{"formula": "hydroxylated monoclinic ZrO2(-111), with 4.5 bridging OH per nm²", "case": "surface Zr atom (bonded to 6 O, and to O of the adsorbate; 1.3 Å below the adsorbate-free surface's top heavy atom) beside intact adsorbed H2O2, coverage 0.75 per nm²", "xc": "r²SCAN on r²SCAN+rVV10 geometries", "remark": "at best metastable, as a reacted form is lower; a bond of the surface opens", "Zr Bader charge (ground state) [e]": 2.68, "Bader charge of Zr with the core hole (hole charge included) [e]": 2.72}